Within r2SCAN+rVV10 in VASP, HfCp(NMe2)3 adsorbed on fluorinated bixbyite Y2O3(111), with 3.1 bridging F per nm² (molecular adsorption, coverage 0.52 nm⁻²) (remark: not checked against measurements) is found to have an adsorption energy (negative if bound) of -1.94 eV. Ni(iPr-dad)2 adsorbed on Ni/Si-terminated NiSi(111) precovered with 2.6 H per nm² (1.54 nm² cell, iPr-dad: 1,4-diisopropyl-1,4-diazabutadiene) was studied in optB88-vdW//rev-vdW-DF2 (remark: the same calculation in rev-vdW-DF2 missed its lab check on clean surfaces), where its adsorption energy (negative if bound) equals -1.58 eV. Within r2SCAN+rVV10//rev-vdW-DF2, Ir(C2H4)2(2,4-pentanedionate) adsorbed on Ir(111) with a precoverage of 5.6 CO per nm² (1.61 nm² cell, acac: acetylacetonate) (remark: the same calculation in rev-vdW-DF2 missed its lab check on clean surfaces) is found to have an adsorption energy (negative if bound) of -2.25 eV. Within RPBE-D3//r2SCAN+rVV10, HfCp(NMe2)3 adsorbed on Si0.5Ge0.5(100), with OH on each dimer's Si and H on its Ge, on alternate sides of the row (molecular adsorption, coverage 0.82 nm⁻²) (remark: not checked against measurements; one random arrangement of the alloy) is found to have an adsorption energy (negative if bound) of -0.95 eV. Within RPBE//rev-vdW-DF2, Ru(C6H6)(chd) adsorbed on Al-terminated RuAl(100) precovered with 6.2 CH3 per nm² (1.61 nm² cell, chd: 1,3-cyclohexadiene) (remark: the same calculation in rev-vdW-DF2 missed its lab check on clean surfaces) is found to have an adsorption energy (negative if bound) of 0.60 eV and a change in adsorption energy from the clean surface (positive if weaker) of 0.39 eV. adsorbed O2 on Ge(110):H with every surface Ge site bearing one H (molecular adsorption, coverage 0.74 nm⁻²) was studied in RPBE-D3//r2SCAN+rVV10 (remark: not checked against measurements; at best metastable, as a reacted form is lower in r2SCAN+rVV10), where its adsorption energy (negative if bound) equals -0.09 eV. Within HSE06-D3//r2SCAN+rVV10, pyridine adsorbed on α-quartz SiO2(10-10) with 7.6 vicinal silanols per nm² (coverage 0.76 per nm², intact) (remark: the same calculation in r2SCAN+rVV10 missed its lab check) is found to have an adsorption energy (negative if bound) of -0.84 eV. Within r2SCAN+rVV10//rev-vdW-DF2, Rh(hfac)(CO)2 adsorbed on Rh(111) precovered with 15.9 Zn per nm² (1.57 nm² cell, hfac: hexafluoroacetylacetonate) (remark: the same calculation in rev-vdW-DF2 missed its lab check on clean surfaces; the slab's lower magnetic state isn't used) is found to have an adsorption energy (negative if bound) of -1.57 eV and a change in adsorption energy from the clean surface (positive if weaker) of 2.69 eV. Within rev-vdW-DF2, MoO2(acac)2 adsorbed on Mo(110) precovered with 5.7 CH3 per nm² (1.75 nm² cell, acac: acetylacetonate) (remark: this method missed its lab check on clean surfaces) is found to have an adsorption energy (negative if bound) of -3.87 eV. extra Br atom on Al3Sc(111) (Al/Sc termination) at a pre-existing Br coverage of 8.6 nm⁻² (slab cell with a surface area of 1.16 nm²) was studied in r2SCAN+rVV10//rev-vdW-DF2 (remark: the same calculation in rev-vdW-DF2 missed its lab check on clean surfaces), where its adsorption energy (negative if bound) equals -2.32 eV and its change in adsorption energy from the clean surface (positive if weaker) equals 1.30 eV. acetic acid adsorbed on bare diamond(100), with symmetric dimers (2×1) (molecular adsorption, coverage 0.99 nm⁻²) was studied in HSE06-D3//r2SCAN+rVV10 (remark: the same calculation in r2SCAN+rVV10 missed its lab check; at best metastable, as a reacted form is lower in r2SCAN+rVV10), where its adsorption energy (negative if bound) equals -2.12 eV. F adsorbed at the Si termination of PtSi(011) (b < a < c axis convention) in the presence of 5.7 pre-adsorbed F per nm² (slab cell with a surface area of 1.58 nm²) was studied in optB88-vdW//rev-vdW-DF2 (remark: the same calculation in rev-vdW-DF2 missed its lab check on clean surfaces; the surface itself rearranges; the layer rearranges into a lower form than its reference), where its adsorption energy (negative if bound) equals -4.72 eV and its change in adsorption energy from the clean surface (positive if weaker) equals 0.94 eV. PF3(ads) on NiAl(100) with Al termination was studied in optB88-vdW//rev-vdW-DF2 (remark: the same calculation in rev-vdW-DF2 missed its lab check), where its adsorption energy (negative if bound) equals -2.42 eV and its formation energy (against HF(g), PH3(g) and H2(g)) equals -3.96 eV. Mo(CO)6 on the (0001) surface of θ-TaN with a full NH layer in the positions of the next N (molecular adsorption, coverage 1.12 nm⁻²) was studied in r2SCAN+rVV10 (remark: not checked against measurements; an idealized termination), where its adsorption energy (negative if bound) equals -0.46 eV. Within rev-vdW-DF2, MoO2Br2(ads) on Si-terminated t-MoSi2(112) (Mo precoverage = 19.4 nm⁻²) (slab cell with a surface area of 1.24 nm²) (remark: this method missed its lab check on clean surfaces; the surface itself rearranges; an adsorbed state may be short-lived; it may split as it lands) is found to have an adsorption energy (negative if bound) of -7.64 eV. Within r2SCAN+rVV10//rev-vdW-DF2, CuI on Al/Cu-terminated θ-CuAl2(101) (remark: the same calculation in rev-vdW-DF2 missed its lab check) is found to have an adsorption energy (negative if bound) of -3.84 eV and a formation energy (against Cu(s), HI(g) and H2(g)) of -1.83 eV.